Q: What does HSE06 give for C on O's site next to C on O's site in monoclinic HfO2 (P21/c) (in its lowest form at each charge) (remark: not checked against measurements)?
A: The Ω_rel at q = 0 is 8.0 Å3, the formation energy sensitivity to equibiaxial tensile strain in the (001) plane for the defect with charge 0, ∂E_form/∂ε is -44 meV/% and the slope of defect formation energy vs. axial tensile strain, uniaxial stress in the [100] direction, q = 0 is 23 meV/%.